Simulation summary

diamond-cubic germanium (Fd-3m, cubic), W substitutional, at the measured lattice, charge 0, spin 1, about Td symmetry, nucleus: Ge with 3 Ge at 2.45 Å and 1 W at 2.48 Å, 2.48 Å from the atom with the most spin, mean of 4 alike
functional: HSE
remark: the isotropic part lacks core polarization
isotropic ⁷³Ge hyperfine constant: 16.4 MHz
⁷³Ge anisotropic hf coupling A_aniso (A∥ = A_iso + 2A_aniso): 0.75 MHz